Computed values

crystal & system & method & remark & result \\
\hline
wurtzite GaN, 180° domain wall, (31$\bar{4}$0) wall plane & IDB* model, kink interval 3½ cells, step mechanism: kink motion & r2SCAN+rVV10 & - & mean Ga bond length in the bulk-like region of a domain 1.944 Å; average gallium bond length at the domain wall 1.938 Å; mean bond length l$_{av}$ of Ga at the top of the barrier to domain-wall motion 1.935 Å \\
anatase TiO2 with 4 Ga for Ti and 4 Ta for Ti in 8 formula units & lowest arrangement found, stress-free, space group P2/c & r2SCAN+rVV10 & not checked against measurements & mean Ga–X distance (X = bonded atom) 1.981 Å; minimum first-shell bond length R$_{min}$ of Ga 1.935 Å; CN_eff(Ga) 5.9; maximum Ga displacement from the ideal position 0.06 Å; mean Ta–X distance (X = bonded atom) 1.973 Å; minimum first-shell bond length R$_{min}$ of Ta 1.917 Å \\
(Ga, Sb) co-doped TiO$_{2}$ in the α-PbO$_{2}$ structure (4 Ga and 4 Sb on Ti sites per 8 f.u.) & lowest in energy of the arrangements tried, relaxed to σ$_{ij}$ = 0, P2/c space group & r2SCAN+rVV10 & not checked against measurements; the α-PbO2-type cell's phonons weren't tested & mean Ga–X distance (X = bonded atom) 1.979 Å; CN_eff(Ga) 6; mean Sb–X distance (X = bonded atom) 1.988 Å; CN_eff(Sb) 5.9 \\
wurtzite GaP, 180° domain wall, (10$\bar{1}$0) wall plane & IDB* (zigzag) inversion domain wall, biaxial strain -3% normal to the polar axis & r2SCAN+rVV10 & - & mean Ga bond length in the bulk-like region of a domain 2.318 Å; average gallium bond length at the domain wall 2.307 Å; mean bond length l$_{av}$ of Ga at the top of the barrier to domain-wall motion 2.289 Å \\
rutile TiO2 with 2 Ga for Ti and 1 O vacancy in 8 formula units & lowest arrangement found, (001) film at +2% biaxial strain, space group P1 & r2SCAN+rVV10 & not checked against measurements & mean Ga–X distance (X = bonded atom) 1.931 Å; minimum first-shell bond length R$_{min}$ of Ga 1.859 Å; CN_eff(Ga) 4.9; maximum Ga displacement from the ideal position 0.39 Å; mean Ti–X distance (X = bonded atom) 1.945 Å; minimum first-shell bond length R$_{min}$ of Ti 1.733 Å \\
rutile-type TiO$_{2}$ with 2 substitutional Ga on the Ti sublattice and 1 vacancy on the O sublattice per 8-formula-unit cell & lowest-energy config. found, fully strained (101) epi film on SnO$_{2}$, SG P1 & r2SCAN+rVV10 & not checked against measurements; for one orientation of the dopants & mean Ga–X distance (X = bonded atom) 1.941 Å; minimum first-shell bond length R$_{min}$ of Ga 1.867 Å; CN_eff(Ga) 4.8; maximum Ga displacement from the ideal position 0.42 Å; mean Ti–X distance (X = bonded atom) 1.942 Å; minimum first-shell bond length R$_{min}$ of Ti 1.745 Å \\
rutile-type TiO$_{2}$ with 2 substitutional Ga on the Ti sublattice and 1 vacancy on the O sublattice per 8-formula-unit cell & lowest-energy config. found, fully strained (110) epi film on RuO$_{2}$, SG P1 & r2SCAN+rVV10 & not checked against measurements; for one orientation of the dopants & mean Ga–X distance (X = bonded atom) 1.930 Å; minimum first-shell bond length R$_{min}$ of Ga 1.871 Å; CN_eff(Ga) 4.9; maximum Ga displacement from the ideal position 0.37 Å; mean Ti–X distance (X = bonded atom) 1.943 Å; minimum first-shell bond length R$_{min}$ of Ti 1.763 Å \\
perovskite (CaTiO$_{3}$)_8 containing 4 Ca-site La and 4 Ti-site Ga & one SQS realization, zero-stress geometry, s.g. P1 & r2SCAN+rVV10 & not checked against measurements & mean Ga–X distance (X = bonded atom) 1.978 Å; minimum first-shell bond length R$_{min}$ of Ga 1.922 Å; CN_eff(Ga) 6; maximum Ga displacement from the ideal position 0.05 Å; maximum O displacement from the ideal position 0.45 Å \\
brookite TiO2 with 4 Ga for Ti and 2 O vacancies in 8 formula units & lowest-energy configuration found, zero stress, space group P21 & r2SCAN+rVV10 & not checked against measurements; the brookite cell's phonons weren't tested & mean Ga–X distance (X = bonded atom) 1.835 Å; CN_eff(Ga) 3.9; mean Ti–X distance (X = bonded atom) 1.944 Å; CN_eff(Ti) 5.8 \\